First-principles data

PbSnSeS [Pmm2], +3% biaxial strain in the (100) plane / DFT-r2SCAN (remark: without LO-TO splitting) / top zone-centre optical mode 217 cm-1
BaCuP [P6_3/mmc] / HSEsol (remark: without LO-TO splitting) / top zone-centre optical mode 243 cm-1
GaAl3P2Bi2 [R3m], -1.5% biaxial strain in the (0001) plane / SG4 (remark: without LO-TO splitting) / top zone-centre optical mode 419 cm-1
SrFeCoSi2 [I-4m2] / DFT-r2SCAN (remark: without LO-TO splitting) / top zone-centre optical mode 425 cm-1
AlPt5P [P4/mmm] / PET-OMat-S (machine-learned potential) (remark: without LO-TO splitting) / top zone-centre optical mode 343 cm-1
CaGaH5 [P2_1], +3% biaxial strain in the (001) plane / DFT-HSE06 (remark: without LO-TO splitting) / top zone-centre optical mode 1942 cm-1
Cd4MgSe5 [I-4m2] / PET-OMAD-S (machine-learned potential) (remark: without LO-TO splitting) / top zone-centre optical mode 291 cm-1
CsNaLi4AsP [Pmm2] / DFT-r2SCAN (remark: without LO-TO splitting) / top zone-centre optical mode 467 cm-1
SrTiSi2O7 [Cmcm], +1.5% uniaxial strain along [001], other dimensions held / DFT-PBEsol (remark: without LO-TO splitting) / top zone-centre optical mode 1218 cm-1
Zr2InN MAX phase, -0.75% biaxial strain in the (0001) plane / DFT-r2SCAN (remark: without LO-TO splitting) / top zone-centre optical mode 515 cm-1
RbNaGa2Si2 [P4mm] / PET-OMat-S (machine-learned potential) (remark: without LO-TO splitting) / top zone-centre optical mode 257 cm-1
Ba2YO4 [I4/mmm] / SevenNet-0 (machine-learned potential) (remark: without LO-TO splitting) / top zone-centre optical mode 467 cm-1
Mg3BN3 [P6_3/mmc], -0.75% biaxial strain in the (0001) plane / rVV10 (remark: without LO-TO splitting) / top zone-centre optical mode 1796 cm-1
BaSrPd2Al4 [Amm2] / PET-OMAD-S (machine-learned potential) (remark: without LO-TO splitting) / top zone-centre optical mode 312 cm-1
Al3PAs2 [Imm2] / PET-OMat-S (machine-learned potential) (remark: without LO-TO splitting) / top zone-centre optical mode 409 cm-1
KNa4CuO2Se [P4/mmm], +1.5% uniaxial strain along [001] / DFT-PBEsol (remark: without LO-TO splitting) / top zone-centre optical mode 637 cm-1
SrIn2P2 [P6_3/mmc] / DFT-PBEsol (remark: without LO-TO splitting) / top zone-centre optical mode 277 cm-1
Ti4ZnInN2 [P-6m2], -1% uniaxial strain along [1-100] / DFT-PBEsol (remark: without LO-TO splitting) / top zone-centre optical mode 624 cm-1
NaN3 [R-3m] / SevenNet-0 (machine-learned potential) (remark: without LO-TO splitting) / top zone-centre optical mode 2154 cm-1
CdZn3O4 [R3m], -0.8% biaxial strain in the (11-20) plane / DFT-HSE06 (remark: without LO-TO splitting) / top zone-centre optical mode 597 cm-1
1T-HfSe2 [P-3m1], +1.6% uniaxial strain along [1-100], other dimensions held / rev-vdW-DF2 (remark: without LO-TO splitting) / top zone-centre optical mode 219 cm-1
Ta2C [P-31m] / SG4 (remark: without LO-TO splitting) / top zone-centre optical mode 701 cm-1
Pb2Zn2SeSTe2 [Pm] / PET-MAD-S 1.6 (machine-learned potential) (remark: without LO-TO splitting) / top zone-centre optical mode 279 cm-1
Tl2SrSnTe4 [I-42m] / DFT-r2SCAN (remark: without LO-TO splitting) / top zone-centre optical mode 175 cm-1